Computed values

According to r2SCAN+rVV10, MoO2Cl2 adsorbed on a full inhibitor layer of pivalic acid (bound by tBuCOOH → C5H9O* + O* + ½ H2; 2.6 per nm²) on clean (110) facet of Mo (A = 1.54 nm² per cell) (remark: not checked against measurements; it binds more strongly between the inhibitors) has an adsorption energy for molecular (undissociated) adsorption, negative if favorable of -0.48 eV.
At the r2SCAN level, a Zn atom (neighbours O at 1.92, 1.97, 2.01 and 2.12 Å; nearest metal Ga at 2.80 Å; 1.83 Å from the defect) at an O vacancy (charge +1; the missing O was bonded to 1 In, 1 Ga and 1 Zn; nearest metals Ga at 1.6 Å, Zn at 1.8 Å, In at 2.0 Å, Zn at 3.4 Å and In at 3.4 Å) in a-InGaZnO4 (cooling rate 3 K/ps) (remark: a learned potential made the glass; this form is never the stable one in HSE06) shows a site-projected s spin magnetisation (PAW sphere) of 0.006 electrons, a spin-up minus spin-down p occupancy of the atom's PAW sphere of 0.005 electrons and a d component of the site-projected spin magnetisation (PAW sphere) of 0.005 electrons.
According to HSE06, the zinc vacancy (VZn) in wurtzite ZnO (ground-state configuration in each charge state) (remark: not checked against measurements) has a lowest principal value of the elastic dipole tensor for q = -1, EF = E_VBM (positive = expansive) of 2.1 eV, a middle eigenvalue of the elastic dipole tensor, charge state -1, EF at the valence band maximum (positive for lattice expansion) of 2.8 eV and a maximum eigenvalue of the elastic dipole tensor Pij for q = -1 and EF = E_VBM (positive = expansive) of 2.9 eV.
At the r2SCAN ΔSCF on r2SCAN+rVV10 geometries level, a C atom (bonded to H, 2 C and Ru; one of 5 alike) of intact adsorbed Ru(EtCp)2 on bare Ru(0001) (coverage 0.99 per nm²) (remark: not checked against measurements; at best metastable, as a reacted form is lower; the hole is probably overscreened in this small cell; a charge-transfer final state, so the main line may lie higher) shows a C 1s BE shift from Ru(EtCp)2 vapor (reference atom: C bonded to H, 2 C and Ru, with heavy neighbors at 1.43, 1.43 and 2.18 Å), with the work function of the surface before adsorption added of 0.46 eV and a final-state (screening) part of the C 1s shift (relative to C bonded to H, 2 C and Ru in gaseous Ru(EtCp)2, 1.43, 1.43 and 2.18 Å from its heavy neighbours, after adding the adsorbate-free surface's work function) of -1.61 eV.